First-principles data

3C-silicon carbide [#216], vanadium substituting for Si, 3C polytype, charge -1, spin 1, about Td symmetry, nucleus: C with 3 Si at 1.85 Å and 1 V at 2.02 Å, 2.02 Å from the atom with the most spin, mean of 4 alike
functional: HSE06
isotropic ¹³C hyperfine coupling a: -13.4 MHz
axial ¹³C hyperfine coupling b (A∥ = a + 2b): 0.51 MHz
net spin on the atom (in its Voronoi cell): -0.001 electrons
net s spin on the atom (in its PAW sphere): -0.004 electrons
net p spin on the atom (in its PAW sphere): -0.021 electrons

C [Fd-3m], S on C's site next to interstitial C, charge +1, spin 1/2, about C1 symmetry, nucleus: C with 3 C at 1.33 to 1.44 Å, part of the defect and with the most spin
functional: r2SCAN on HSE06 geometries
remark: in a test radical the isotropic part was over 25% off the all-electron value
isotropic ¹³C hyperfine coupling a: 139 MHz
axial ¹³C hyperfine coupling b (A∥ = a + 2b): 81.4 MHz